We ran DFT-PBEsol on SnGeTi₂O₈ (space group P3) (remark: doubtful) and found that its hole effective mass (harmonic mean over directions) is 3.307 m_e.
When Zr₂PbBaO₆ (space group Pmm2) (biaxially strained by +3% in the (001) plane) is calculated with LAK (remark: doubtful), the hole effective mass (harmonic mean over directions) is 1.739 m_e.
We ran DFT-PBE on CdLi₆O₄ (space group P4₂/nmc) and found that its hole effective mass (harmonic mean over directions) is 1.697 m_e, its modulus of rigidity (Hill average) is 31.83 GPa, its Hill-averaged Young's modulus is 84.14 GPa, its single-crystal elastic constant C11 is 125.6 GPa and its single-crystal elastic constant C12 is 69.25 GPa.
When ordered Ti₀.₅Zr₀.₅S₂ (space group P3m1) (ε_[11-20] = +1.5%, uniaxial) is calculated with PBE+D3(BJ) (remark: doubtful: the gap is so narrow that the bands may be inverted), the hole effective mass (harmonic mean over directions) is 0.556 m_e.
We ran DFT-PBEsol on ZnMg₂O₃ (space group I4/mmm) (biaxially strained by -1.6% in the (001) plane) and found that its hole effective mass (harmonic mean over directions) is 0.798 m_e, its E_strained − E_unstrained is 5.054 meV atom⁻¹ and its average of the two in-plane principal stresses (tension taken as positive) is -5.473 GPa.
When Al₂In₅PAs₆ (space group Imm2) (biaxially strained by -1.5% in the (001) plane) is calculated with DFT-PBE, the hole effective mass (harmonic mean over directions) is 0.073 m_e.
When Re₃S₄Cl (space group P-1) (biaxially strained by -3% in the (001) plane) is calculated with DFT (LDA), the hole effective mass (harmonic mean over directions) is 0.639 m_e.
When Ba3ZrTi2O9 (space group Pmm2) (-1% uniaxial strain along [001]) is calculated with DFT-PBEsol (remark: doubtful), the hole effective mass (harmonic mean over directions) is 1.267 m_e.
We ran DFT-PBEsol on Ag₃Na₃K₂Se₄ (space group Cm) (remark: doubtful) and found that its hole effective mass (harmonic mean over directions) is 0.827 m_e.
We ran DFT-PBEsol on aluminum nitride (AlN) (space group P6₃/mmc) (uniaxially strained by +1.5% along [11-20], zero transverse strain) and found that its hole effective mass (harmonic mean over directions) is 0.677 m_e, its E_strained − E_unstrained is 3.268 meV atom⁻¹ and its tension-positive uniaxial stress is 8.230 GPa.
We ran WC on SnAl₂ZnN₄ (space group Pm) and found that its hole effective mass (harmonic mean over directions) is 0.491 m_e.
When AlIn₂ScN₄ (space group C2/m) is calculated with revTPSS, the hole effective mass (harmonic mean over directions) is 0.458 m_e.
We ran GLLB-SC on Tl₃F₂Br (space group P-6m2) and found that its hole effective mass (harmonic mean over directions) is 0.529 m_e.
We ran DFT-PBEsol on SnZrPb₂Se₆ (space group Cm) and found that its hole effective mass (harmonic mean over directions) is 0.814 m_e.
We ran DFT-PBE on BiCs (space group P2₁/c) (+2.25% shear deformation between [001] and [010]) and found that its hole effective mass (harmonic mean over directions) is 0.519 m_e, its E_strained − E_unstrained is 0.402 meV atom⁻¹ and its τ is 0.114 GPa.
We ran optB88-vdW on ordered MoS₀.₅Te₁.₅ (space group Imm2) (biaxially strained by +0.5% in the (010) plane) (remark: doubtful) and found that its hole effective mass (harmonic mean over directions) is 0.982 m_e.